DFT results

| Compound | Space group | Case | Functional | Remark | Result |
|---|---|---|---|---|---|
| silicon (100) surface (2×1) whose dimers each carry one hydrogen atom and one NH2 group, with all the groups on the same side of the row | - | Hf atom (in Cl3Hf; bonded to 3 Cl, and to 2 N of the surface) of the adsorbed product of the step N-H* + HfCl4 → N-HfCl3* + HCl, at a coverage of 0.85/nm² | PBEsol ΔSCF on r2SCAN+rVV10 geometries | not checked against measurements; the product may have lower forms; less sure, as electrons probably drifted into a level that the hole pulls down; less sure for a transition metal in a compound | core-level Hf 4f7/2 binding-energy shift (relative to Hf bonded to 4 Cl in gaseous HfCl4) -3.51 eV |
| free-standing (011) slab of polar orthorhombic (Pca21) HfO2 with 6 cation layers | - | P_s along c, 1 × (OH⁻ on the + face, H⁺ on the − face) adsorbed per cell of area 37 Å² | r2SCAN+rVV10 | not checked against measurements | surface energy (mean of both faces, relative to the crystal and free H2O at 0 K) 1.48 J/m2; energy relative to the bulk monoclinic (P21/c) phase and free H2O at 0 K 614.9 meV per cation; energy of the crystal that it was cut from relative to the bulk monoclinic (P21/c) phase 44.8 meV per cation; energy change from the bare film (per pair of charges put on the faces, taking up H2O, negative if favorable) -3.487 eV |
| SO2/RuAl(110) adsorption system with a bare substrate | - | 1.00 intact molecules per nm² | rev-vdW-DF2 | - | shortest bond from adsorbate S to surface Ru 2.26 Å |
| amorphous phase of Si4O5N2 | - | one Ne atom, saddle-point configuration at one model cell's migration bottleneck, inside a ring containing 7 Si, 3 N and 4 O, centre 2.2 Å from the nearest atom of the guest-free glass, minimum guest–host distance 2.40 Å (Ne–O) | r2SCAN+rVV10 | a learned potential made the glass | Bader charge of Ne -0.03 e; largest displacement of an atom of the glass 0.21 Å; strain energy of the glass 0.10 eV |
| amorphous Al2O3 film surface with an areal OH density of 7.2/nm² | - | reaction O-[C4H12NSi]* + MoCp2H2 → O-MoH(C5H5)2* + [C4H12NSi]H (MoCp2H2 = bis(cyclopentadienyl)dihydridomolybdenum) at a full inhibitor layer of bis(dimethylamino)dimethylsilane (bound by SiMe2(NMe2)2 + H* → SiC4H12N* + C2H7N; 1.8 per nm²), 1.11 nm² supercell, gas pressure 10 Pa | transition-state theory on r2SCAN+rVV10 | not checked against measurements; from a constrained structure, not a true saddle; one patch of a glass that a learned potential made; the slab has a lower form; the true top may be higher; with estimated vibrations | log10 of the prefactor of the reaction from the adsorbed state in s⁻¹ (250 °C) 12.3; log10 of the rate constant of the reaction from the adsorbed state in s⁻¹ (250 °C) -15.0 |
| α-quartz SiO2 | P3221 | interstitial Cu, charge 0, spin 1/2, about C2 symmetry, nucleus: O with 2 Si at 1.60 to 1.71 Å, 2.5 Å from the atom with the most spin, mean of 2 alike | r2SCAN on HSE06 geometries | this charge is never the stable one; in a test radical the isotropic part was over 25% off the all-electron value | isotropic ¹⁷O hyperfine coupling a -124 MHz; axial ¹⁷O hyperfine coupling b (A∥ = a + 2b) -24.5 MHz |
| gas-phase reaction ZnMeEt → ZnHMe + C2H4 | - | - | CCSD(T)//PBE0-D3(BJ) | not checked against measurements | activation enthalpy at 298 K (one step) 192.0 kJ/mol |
| amorphous indium gallium zinc oxide with an atomic ratio of In:Ga:Zn = 2:2:1 | - | In atom (bonded to 6 O at 2.06 to 2.61 Å), sample 6, generated by quenching, no defect introduced | r2SCAN meta-GGA | such values missed their lab check, which had only other elements; a learned potential made the glass | quadrupole coupling C_Q of ¹¹⁵In 298 MHz; field-gradient asymmetry η 0.51 |